First-principles data

At the r2SCAN level, a defect pair of B on the Si site and Mg on the Si site in 4H-silicon carbide (space group P6_3mc, No. 186) (lowest-energy configuration for each charge state) (remark: the spin is unsure; not checked against measurements) shows a V_rel (q = 0) of 0.8 Å3, a dE_f/dε for biaxial strain in the (001) plane, tension positive, q = 0 of -29 meV/%, a strain sensitivity of the defect formation energy under [100] uniaxial tensile stress, signed minimum over orientations (q = 0) of -25 meV/% and a rate of change of the formation energy with uniaxial-stress tensile strain along [100], q = 0, highest value over orientations of 9 meV/%.